DFT results

| Compound | Symmetry | Functional | Spectral reflectance R(λ) at 450 nm [%] | Spectral reflectance R(λ) at 550 nm [%] | Spectral reflectance R(λ) at 633 nm [%] | Spectral reflectance R(λ) at 650 nm [%] |
|---|---|---|---|---|---|---|
| LaAu2ZnGa2 | P-3m1 | DFT (r2SCAN) | 49 | 51 | 53 | 53 |